Computed values

compound  symmetry  system  functional  remark  result
Ag1 O7 P2 Sc1  #5  -  HSE06  -  theoretical widest gap near the Fermi level 4.963 eV; theoretical gap between filled and empty levels 4.963 eV
Sn4GeSe10  P-3m1  V substituting for Sn (site 2 of 2), 1 in 12  HSE06+D3(BJ)  -  theoretical gap between filled and empty levels 0.000 eV
(110)-oriented Ga4 Rh5 Ti1 surface  #123  4.2 Å film  HSE12s  doubtful: it includes the strain energy of another functional's geometry  surface energy 1.8 J/m²
(11-20)-oriented Ga2 Ni1 Rh3 surface  #164  6.3 Å film  r²SCAN+rVV10  doubtful: it includes the strain energy of another functional's geometry  surface energy 2.2 J/m²